Computed values

| Formula | Space group | Case | Functional | Remark | Result | experimental value |
|---|---|---|---|---|---|---|
| 1T-SnSe2 | P-3m1 | - | r2SCAN and r2SCAN+rVV10 | - | ε_inf 9.21; ε_ionic 7.38; refraction index 3.03; birefringence Δn 0.414; reflectance in the transparent region below the gap 0.254; electronic polarisability 13.8 Å³ per formula unit | electronic permittivity 9.4 (along c, infrared reflectivity), refractive index 2.88 (at 589 nm, least principal value), size of the birefringence 0.38 (CdI2 type, single crystal, at 1000 nm) |
| TbMnO3 (terbium manganite) | Pnma, no. 62 | - | r2SCAN+U | - | averaged Tb self-IFC 219 N/m; averaged Mn self-IFC 334 N/m; averaged O self-IFC 179 N/m | - |
| SrMg2Bi2 | P-3m1, no. 164 | - | r2SCAN + SOC | The undoped crystal's own electrons and holes change the coefficient by 10 μV/K or more up to 10¹⁸ per cm³ at 600 K and up to 10¹⁹ at 900 K, and the second set's often at heavier doping and lower temperature too. Those values hang on the gap, and on giving electrons and holes the same relaxation time. r2SCAN usually makes a gap too narrow. HSE06 gives these bands a gap of 0.50 eV | 300 K conductivity-to-relaxation-time ratio (undoped) 1.7e-05 ×10¹⁸ per Ω m s; 600 K conductivity-to-relaxation-time ratio (undoped) 0.020 ×10¹⁸ per Ω m s; 900 K conductivity-to-relaxation-time ratio (undoped) 0.26 ×10¹⁸ per Ω m s | - |
| C2H6N4O4PRb | Fdd2, no. 43 | at 300 K | r2SCAN+rVV10 | - | a-axis phonon thermal conductivity κ_ph 1.2 W/(m·K); LTC along the b-axis 1.1 W/(m·K); c-axis lattice thermal conductivity 0.89 W/(m·K) | - |
| Ba2Ta2O7 | C2/m | holes | r2SCAN + SOC | - | 600 K Seebeck coefficient when doped to 1e+18 carriers per cubic centimeter 787 μV K⁻¹; 600 K Seebeck coefficient when doped to 1e+19 carriers per cubic centimeter 589 μV K⁻¹; 600 K Seebeck coefficient when doped to 1e+20 carriers per cubic centimeter 391 μV K⁻¹; 600 K Seebeck coefficient when doped to 1e+21 carriers per cubic centimeter 198 μV K⁻¹ | - |
| AgIn(BF4)2 | P-3, no. 147 | - | r2SCAN | has imaginary modes; without LO-TO splitting | highest optical phonon frequency at Γ 1084 cm^-1 | - |
| boron oxide-I | - | - | r2SCAN | - | highest phonon frequency ω_max 1588 cm^-1; maximum longitudinal phonon frequency at the Gamma point 1588 cm^-1; centroid of the phonon DOS 714 cm^-1; Debye temperature θ_D from the average phonon frequency 1370 K; maximum phonon gap width Δω_max 76 cm^-1; zero-point energy 132.9 meV/atom | B2O3 (amorphous): Debye temperature 259 K (low-temperature limit) |
| Ti3Rh5 | Pbam, no. 55 | - | r2SCAN | - | Ti phonon band center 218 cm^-1; Rh phonon band center 150 cm^-1 | - |
| CaScIrO6 | P-31c | at 600 K | r2SCAN | - | wavenumber below which vibrational modes carry 50% of the heat current 56 cm^-1; wavenumber below which vibrational modes carry 90% of the heat current 173 cm^-1 | - |
| PbMn(SO4)2 | P4_32_12, no. 96 | - | r2SCAN+U and HSE06 | - | highest electromechanical coupling k² in the thickness-shear mode 0.0 %; largest effective e_31 of a substrate-clamped film 0.07 C m⁻²; highest piezoelectric harvester figure of merit 0.03 GPa | - |
| BiMnO(AsO4) | P-1, no. 2 | at 300 K | r2SCAN+U | - | wavenumber below which vibrational modes carry 50% of the heat current 38 cm^-1; wavenumber below which vibrational modes carry 90% of the heat current 143 cm^-1 | - |
| Nb4O5 | P42/nmc | - | r2SCAN | - | root-mean-square displacement of Nb along one axis at 298 K 0.049 Å; root-mean-square displacement of O along one axis at 298 K 0.065 Å | - |